Simulation summary

CuNb2Te4 [Pm] was studied in DFT-r2SCAN, where its mean Bader charge (Cu) equals 0.21 e, its mean Bader charge (Nb) equals 1.09 e and its mean Bader charge (Te) equals -0.60 e.
tetragonal Ge₂Mg₃ [#96] was studied in DFT-r2SCAN, where its mean Bader charge (Mg) equals 1.53 e and its mean Bader charge (Ge) equals -2.29 e.
cubic Fe₂In₂O₇ [#227] was studied in r²SCAN+U, where its mean Bader charge (Fe) equals 2.00 e, its mean Bader charge (In) equals 2.02 e and its mean Bader charge (O) equals -1.15 e.
monoclinic C₁₂H₈BrFO [#9] was studied in r²SCAN+rVV10, where its mean Bader charge (C) equals 0.11 e, its mean Bader charge (H) equals 0.09 e, its mean Bader charge (O) equals -1.19 e, its mean Bader charge (Br) equals -0.10 e and its mean Bader charge (F) equals -0.70 e.
NbCr2Ni9 [P4/mmm] was studied in DFT-r2SCAN, where its mean Bader charge (Nb) equals 1.28 e, its mean Bader charge (Cr) equals 0.83 e and its mean Bader charge (Ni) equals -0.33 e.
Within DFT-r2SCAN, hexagonal Ga₂HfNi₄Sc [#187] is found to have a mean Bader charge (Sc) of 1.60 e, a mean Bader charge (Hf) of 1.69 e, a mean Bader charge (Ni) of -0.82 e and a mean Bader charge (Ga) of -0.01 e.
Within r²SCAN+rVV10, triclinic Te₅Tl₅U [#2] is found to have a mean Bader charge (Tl) of 0.43 e, a mean Bader charge (U) of 1.72 e and a mean Bader charge (Te) of -0.77 e.
monoclinic CuLiS₃Zr [#11] was studied in DFT-r2SCAN, where its mean Bader charge (Li) equals 0.90 e, its mean Bader charge (Cu) equals 0.41 e, its mean Bader charge (Zr) equals 2.13 e and its mean Bader charge (S) equals -1.15 e.